First-principles data

tetragonal Ni3Pt4Pd (I4/mmm, no. 139) by PET-OMat-S (machine-learned potential) => elastic constant C44 95.89 GPa, Poisson's ratio (Hill average) 0.340, longitudinal speed of sound in a polycrystal 4.397 km/s, transverse speed of sound in a polycrystal 2.166 km/s, elastic Debye temperature 301.3 K
tetragonal SnVHf2 (P4/mmm, no. 123) by SevenNet-l3i5 (machine-learned potential) (remark: doubtful: it relaxed to a cell whose proportions differ from the given one's by over 8%) => elastic constant C44 22.06 GPa, Poisson's ratio (Hill average) 0.420, longitudinal speed of sound in a polycrystal 3.331 km/s, transverse speed of sound in a polycrystal 1.240 km/s, elastic Debye temperature 156.1 K
rhombohedral FeCo4 (R-3m, no. 166) by MACE-MPA-0 (machine-learned potential) => elastic constant C44 49.56 GPa, Poisson's ratio (Hill average) 0.334, longitudinal speed of sound in a polycrystal 5.232 km/s, transverse speed of sound in a polycrystal 2.614 km/s, elastic Debye temperature 390.3 K
trigonal YIn3Sc2N6 (P3m1, no. 156) by SevenNet-l3i5 (machine-learned potential) => elastic constant C44 78.21 GPa, Poisson's ratio (Hill average) 0.285, longitudinal speed of sound in a polycrystal 6.673 km/s, transverse speed of sound in a polycrystal 3.659 km/s, elastic Debye temperature 518.6 K
tetragonal Mo13Ti2Ta (P4/mmm, no. 123) by PET-MAD-S 1.6 (machine-learned potential) => elastic constant C44 72.74 GPa, Poisson's ratio (Hill average) 0.291, longitudinal speed of sound in a polycrystal 5.372 km/s, transverse speed of sound in a polycrystal 2.917 km/s, elastic Debye temperature 386.1 K
tetragonal LiMg3Ba4 (P4/mmm, no. 123) by PET-OMAD-S (machine-learned potential) => elastic constant C44 12.55 GPa, Poisson's ratio (Hill average) 0.243
rhombohedral Ag3RhSr4 (R-3m, no. 166), lattice parameters set to Ca4RhAg3 values by PET-MAD-S 1.6 (machine-learned potential) => elastic constant C44 20.73 GPa, Poisson's ratio (Hill average) 0.349, longitudinal speed of sound in a polycrystal 3.835 km/s, transverse speed of sound in a polycrystal 1.849 km/s, elastic Debye temperature 216.3 K
tetragonal Pt9Fe7 (I4/mmm, no. 139) by EAM (force field) (remark: not the ground state; doubtful: it relaxed to a cell whose proportions differ from the given one's by over 8%) => elastic constant C44 91.24 GPa, Poisson's ratio (Hill average) 0.375, longitudinal speed of sound in a polycrystal 4.276 km/s, transverse speed of sound in a polycrystal 1.913 km/s, elastic Debye temperature 272.6 K
tetragonal SnGe2Si13 (P-42m, no. 111) by MACE-MPA-0 (machine-learned potential) => elastic constant C44 53.82 GPa, Poisson's ratio (Hill average) 0.274, Vickers hardness (empirical estimate) 6.445 GPa, longitudinal speed of sound in a polycrystal 6.743 km/s, transverse speed of sound in a polycrystal 3.761 km/s, elastic Debye temperature 447.4 K
CsCl-type RuV, CsCl-type starting geometry by r²SCAN => elastic constant C44 103.4 GPa, Poisson's ratio (Hill average) 0.356, longitudinal speed of sound in a polycrystal 6.414 km/s, transverse speed of sound in a polycrystal 3.031 km/s, elastic Debye temperature 427.9 K
tetragonal CuRh3Cr2 (P4/mmm, no. 123) by SevenNet-0 (machine-learned potential) => elastic constant C44 85.22 GPa, Poisson's ratio (Hill average) 0.415, longitudinal speed of sound in a polycrystal 5.227 km/s, transverse speed of sound in a polycrystal 1.990 km/s, elastic Debye temperature 284.4 K
tetragonal Re5Ta4Ti (P4/mmm, no. 123), lattice parameters set to TiTa4Mn5 values by PET-OMat-S (machine-learned potential) => elastic constant C44 187.4 GPa, Poisson's ratio (Hill average) 0.318, longitudinal speed of sound in a polycrystal 6.022 km/s, transverse speed of sound in a polycrystal 3.112 km/s, elastic Debye temperature 428.9 K
tetragonal Co5VTa4 (P4/mmm, no. 123) by MACE-MPA-0 (machine-learned potential) => elastic constant C44 63.02 GPa, Poisson's ratio (Hill average) 0.390, longitudinal speed of sound in a polycrystal 4.475 km/s, transverse speed of sound in a polycrystal 1.898 km/s, elastic Debye temperature 267.0 K
hexagonal TaCsBr3 (P6_3/mmc, no. 194) by PET-MAD-S 1.6 (machine-learned potential) => elastic constant C44 19.41 GPa, Poisson's ratio (Hill average) 0.270, longitudinal speed of sound in a polycrystal 2.473 km/s, transverse speed of sound in a polycrystal 1.388 km/s, elastic Debye temperature 145.9 K
tetragonal NiTa2 (I4/mmm, no. 139), lattice parameters set to Ta2Pt values by PBEsol => elastic constant C44 54.88 GPa
Cd3Mg3SSe5 (P3m1) by PET-OMat-S+D3(BJ) (machine-learned potential) => elastic constant C44 13.36 GPa, Poisson's ratio (Hill average) 0.366, longitudinal speed of sound in a polycrystal 4.008 km/s, transverse speed of sound in a polycrystal 1.841 km/s, elastic Debye temperature 206.7 K
hcp Fe (P63/mmc) by MEAM (force field) => elastic constant C44 44.25 GPa, Poisson's ratio (Hill average) 0.377, longitudinal speed of sound in a polycrystal 5.474 km/s, transverse speed of sound in a polycrystal 2.436 km/s, elastic Debye temperature 359.9 K; vs observed: Fe (Im-3m): Poisson's ratio = 0.293 (293 K, soft); Fe (bcc, Im-3m): longitudinal speed of sound = 5800 m/s; Fe (α, Im-3m): transverse speed of sound = 3.24 km/s (298 K), Debye temperature = 470 K
trigonal TaZrYO6 (P-31c, no. 163) by SevenNet-l3i5 (machine-learned potential) => elastic constant C44 73.84 GPa, Poisson's ratio (Hill average) 0.293, longitudinal speed of sound in a polycrystal 6.189 km/s, transverse speed of sound in a polycrystal 3.347 km/s, elastic Debye temperature 465.7 K
rhombohedral MoTa2Si5C8 (R3m, no. 160) by PET-OMAD-S (machine-learned potential) => elastic constant C44 55.10 GPa, Poisson's ratio (Hill average) 0.303, longitudinal speed of sound in a polycrystal 7.286 km/s, transverse speed of sound in a polycrystal 3.871 km/s, elastic Debye temperature 569.6 K
tetragonal Ta5Mn2 (I4/mmm, no. 139) by MACE-MPA-0 (machine-learned potential) => elastic constant C44 33.71 GPa, Poisson's ratio (Hill average) 0.399, longitudinal speed of sound in a polycrystal 4.188 km/s, transverse speed of sound in a polycrystal 1.714 km/s, elastic Debye temperature 227.8 K
AlFeO3 (R-3c) by rigid-ion Morse (force field) => elastic constant C44 97.36 GPa, Poisson's ratio (Hill average) 0.288, longitudinal speed of sound in a polycrystal 8.556 km/s, transverse speed of sound in a polycrystal 4.672 km/s, elastic Debye temperature 735.1 K
Pb3BiO6 (R-3) by SevenNet-l3i5 (machine-learned potential) => elastic constant C44 37.77 GPa, Poisson's ratio (Hill average) 0.301, longitudinal speed of sound in a polycrystal 3.736 km/s, transverse speed of sound in a polycrystal 1.993 km/s, elastic Debye temperature 259.7 K
TiCu2Al (Fm-3m) by HSE06 => elastic constant C44 107.8 GPa, Poisson's ratio (Hill average) 0.298, longitudinal speed of sound in a polycrystal 6.072 km/s, transverse speed of sound in a polycrystal 3.255 km/s, elastic Debye temperature 454.1 K
tetragonal Pd2Y2O5 (P4_2/m, no. 84), lattice parameters set to Y2Co2O5 values by PET-OMat-S (machine-learned potential) => elastic constant C44 46.74 GPa, Poisson's ratio (Hill average) 0.358, longitudinal speed of sound in a polycrystal 6.247 km/s, transverse speed of sound in a polycrystal 2.938 km/s, elastic Debye temperature 432.8 K